Calculated properties

XeF2 [I4/mmm], at 4 GPa by DFT-LDA → calculated lowest direct band-gap energy E<sub>dir</sub> 1.924 eV
orthorhombic Zn<sub>2</sub>MgS<sub>2</sub>Se [Imm2, no. 44], on the lattice of CdZn2S2Se by HSE06 hybrid DFT → calculated lowest direct band-gap energy E<sub>dir</sub> 3.048 eV
zinc-blende MgSe [F-43m], +2.4% biaxial strain in the (111) plane by DD-r2SCANH → calculated lowest direct band-gap energy E<sub>dir</sub> 4.253 eV [lab value: unstrained MgSe (zinc blende, F-43m): band gap 4.05 eV (300 K)]
cubic CsRb<sub>2</sub>P (cesium rubidium phosphide) [Fm-3m, no. 225], on the lattice of CsRb2As by GGA-PBEsol → calculated lowest direct band-gap energy E<sub>dir</sub> 0.896 eV
trigonal Na<sub>2</sub>LiRhH<sub>6</sub> (sodium lithium rhodium hydride) [P-3m1, no. 164], +0.8% biaxial strain in the (0001) plane by RS-DDH → calculated lowest direct band-gap energy E<sub>dir</sub> 5.747 eV
Ca3WO6 [P21/c] by HSE06 hybrid DFT → calculated lowest direct band-gap energy E<sub>dir</sub> 4.984 eV
Cd7ZnS8 [P3m1] by HSE06 hybrid DFT → calculated lowest direct band-gap energy E<sub>dir</sub> 2.241 eV
orthorhombic AlB<sub>2</sub>N<sub>3</sub> [Imm2, no. 44], +1% biaxial strain in the (010) plane by HSE06 hybrid DFT → calculated lowest direct band-gap energy E<sub>dir</sub> 4.899 eV